Computed values

Compound  Space group  Case  Theory  Remark  Result
beta-Al2TiO5  Cmcm  Mn on Al's site  r2SCAN, against HSE06's band edges  -  donor ionization energy 2.01 eV; acceptor level above the VBM 3.80 eV; trap depth of the deepest defect level, relative to the nearest band edge 2.01 eV
pyrochlore La2Hf2O7  Fd-3m  interstitial Cu  r2SCAN, against HSE06's band edges  -  donor ionization energy 1.42 eV; acceptor level above the VBM 4.57 eV; trap depth of the deepest defect level, relative to the nearest band edge 1.81 eV
cadmium zinc sulfide CdZn3S4  P-43m, #215  interstitial N atom  r2SCAN, against HSE06's band edges  -  donor ionization energy 1.71 eV; acceptor level above the VBM 2.28 eV; trap depth of the deepest defect level, relative to the nearest band edge 1.23 eV
magnesium zinc sulfide MgZnS2  P-4m2, #115  interstitial Cu atom  r2SCAN, against HSE06's band edges  -  donor ionization energy 0.14 eV; trap depth of the deepest defect level, relative to the nearest band edge 0.14 eV
SnZn2SiP4  I-4, #82  interstitial Cu atom  r2SCAN, against HSE06's band edges  -  donor ionization energy 0.08 eV; acceptor level above the VBM 1.87 eV; trap depth of the deepest defect level, relative to the nearest band edge 0.08 eV
tin tantalum oxide SnTa2O6  C2/c, #15  interstitial Li atom  r2SCAN, against HSE06's band edges  -  donor ionization energy 0.25 eV; trap depth of the deepest defect level, relative to the nearest band edge 0.25 eV
In4Te3  Pnnm  interstitial Mg  a hydrogen-like model (on r2SCAN+rVV10's band mass)  a hydrogen-like estimate  donor ionization energy 0.00 eV; trap depth of the deepest defect level, relative to the nearest band edge 0.01 eV
Sb16Se21S3  P-1, #2  interstitial Cu atom  r2SCAN+rVV10, against HSE06's band edges  -  donor ionization energy 0.34 eV; acceptor level above the VBM 1.14 eV; trap depth of the deepest defect level, relative to the nearest band edge 0.34 eV
SrSI  C2/m, #12  substitutional N on the S site  r2SCAN+rVV10, against HSE06's band edges  -  donor ionization energy 2.65 eV; acceptor level above the VBM 1.98 eV; trap depth of the deepest defect level, relative to the nearest band edge 1.71 eV
La2O4  C2/m, #12  substitutional As on the La site  r2SCAN, against HSE06's band edges  -  donor ionization energy 3.32 eV; trap depth of the deepest defect level, relative to the nearest band edge 1.96 eV
magnesium cadmium sulfide MgCdS2  P-4m2, #115  substitutional P on the S site  r2SCAN, against HSE06's band edges  -  donor ionization energy 2.40 eV; trap depth of the deepest defect level, relative to the nearest band edge 1.39 eV; dopant acceptor level above the VBM 1.39 eV
gallium tantalum oxide GaTaO4  Pnc2, #30  substitutional Rh on the Ga site  r2SCAN, against HSE06's band edges  -  donor ionization energy 3.21 eV; acceptor level above the VBM 4.10 eV; trap depth of the deepest defect level, relative to the nearest band edge 1.87 eV
Ga2Ag2Se3S  C2, #5  substitutional Pd on the Ga site  r2SCAN, against HSE06's band edges  -  donor ionization energy 1.37 eV; acceptor level above the VBM 0.94 eV; trap depth of the deepest defect level, relative to the nearest band edge 0.70 eV; peak emission energy E_em of the defect 0.64 eV; classical barrier for nonradiative carrier capture 0.34 eV
bismuth aluminum oxide Bi3Al5O12  Ia-3d, #230  substitutional Sn on the Bi site  r2SCAN, against HSE06's band edges  -  donor ionization energy 2.01 eV; acceptor level above the VBM 2.36 eV; trap depth of the deepest defect level, relative to the nearest band edge 2.01 eV
LuAP (AlLuO3)  -  interstitial Se atom  r2SCAN, against HSE06's band edges  -  donor ionization energy 4.37 eV; acceptor level above the VBM 4.02 eV; trap depth of the deepest defect level, relative to the nearest band edge 3.74 eV
SnMg2GeN4  Pmn21, #31  interstitial Cl atom  r2SCAN, against HSE06's band edges  -  donor ionization energy 0.32 eV; trap depth of the deepest defect level, relative to the nearest band edge 0.32 eV
beta-FeP4  -  interstitial Ag atom  r2SCAN, against HSE06's band edges  -  donor ionization energy 0.44 eV; acceptor level above the VBM 1.29 eV; trap depth of the deepest defect level, relative to the nearest band edge 0.44 eV
AgMoO6P  P21/c, #14  substitutional Sb on the Mo site  r2SCAN, against HSE06's band edges  -  donor ionization energy 2.58 eV; acceptor level above the VBM 1.60 eV; trap depth of the deepest defect level, relative to the nearest band edge 1.60 eV; peak emission energy E_em of the defect 1.28 eV; classical barrier for nonradiative carrier capture 0.87 eV
lead titanium oxide Pb2Ti3O8  C2/m, #12  substitutional Cr on the Ti site  r2SCAN+rVV10, against HSE06's band edges  -  donor ionization energy 2.55 eV; acceptor level above the VBM 1.00 eV; trap depth of the deepest defect level, relative to the nearest band edge 1.00 eV
GeO  P212121, #19  interstitial H atom  r2SCAN, against HSE06's band edges  -  donor ionization energy 0.59 eV; trap depth of the deepest defect level, relative to the nearest band edge 0.59 eV; acceptor level above the VBM 1.05 eV; H⁺ interstitial formation energy at the valence band edge 0.70 eV
BaSi4O9  P321, #150  interstitial Cu atom  r2SCAN, against HSE06's band edges  -  donor ionization energy 1.21 eV; acceptor level above the VBM 5.24 eV; trap depth of the deepest defect level, relative to the nearest band edge 1.42 eV
hafnium titanium oxide HfTiO4  P21212, #18  interstitial Cl atom  r2SCAN, against HSE06's band edges  -  donor ionization energy 1.94 eV; acceptor level above the VBM 2.40 eV; trap depth of the deepest defect level, relative to the nearest band edge 1.94 eV
indium aluminum nitride InAlN2  Pmc21, #26  interstitial Mg atom  a hydrogen-like model (on r2SCAN's band mass)  a hydrogen-like estimate  donor ionization energy 0.03 eV; trap depth of the deepest defect level, relative to the nearest band edge 0.11 eV
wurtzite SiC  -  interstitial Li atom  a hydrogen-like model (on r2SCAN's band mass)  a hydrogen-like estimate  donor ionization energy 0.05 eV; trap depth of the deepest defect level, relative to the nearest band edge 0.05 eV
HgMgSi2As4  I-4, #82  substitutional Ge on the As site  r2SCAN, against HSE06's band edges  -  donor ionization energy 1.38 eV; trap depth of the deepest defect level, relative to the nearest band edge 0.55 eV; acceptor level above the VBM 0.55 eV; classical barrier for nonradiative carrier capture 0.58 eV; acceptor PL peak energy 0.71 eV
Bi4SiSe7  P-3m1  interstitial As  a hydrogen-like model (on r2SCAN+rVV10's band mass)  a hydrogen-like estimate  donor ionization energy 0.00 eV
TiGeTe6  C2/m  interstitial Cu  r2SCAN+rVV10, against HSE06's band edges  -  donor ionization energy 0.04 eV; acceptor level above the VBM 0.52 eV; trap depth of the deepest defect level, relative to the nearest band edge 0.04 eV
Ag2ClO4SCN  C2/c, #15  interstitial Zn atom  r2SCAN, against HSE06's band edges  -  donor ionization energy 2.12 eV; trap depth of the deepest defect level, relative to the nearest band edge 1.93 eV
C2N2Se  Cmce  P on Se's site  r2SCAN+rVV10, against HSE06's band edges  -  donor ionization energy 4.75 eV; acceptor level above the VBM 2.54 eV; trap depth of the deepest defect level, relative to the nearest band edge 2.29 eV; peak emission energy E_em of the defect 2.23 eV; classical barrier for nonradiative carrier capture 3.97 eV
Ag2CdSnSe2S2  C2  interstitial Al  r2SCAN+rVV10, against HSE06's band edges  -  donor ionization energy 0.05 eV; acceptor level above the VBM 0.97 eV; trap depth of the deepest defect level, relative to the nearest band edge 0.47 eV
Be2Sn2AsP3  C2  Bi on Sn's site  r2SCAN, against HSE06's band edges  -  donor ionization energy 0.87 eV; acceptor level above the VBM 1.14 eV; trap depth of the deepest defect level, relative to the nearest band edge 0.61 eV; peak emission energy E_em of the defect 0.71 eV; classical barrier for nonradiative carrier capture 0.82 eV
wurtzite ZnO  P63mc, #186  substitutional C on the O site  r2SCAN, against HSE06's band edges  -  donor ionization energy 1.18 eV; acceptor level above the VBM 2.21 eV; trap depth of the deepest defect level, relative to the nearest band edge 1.18 eV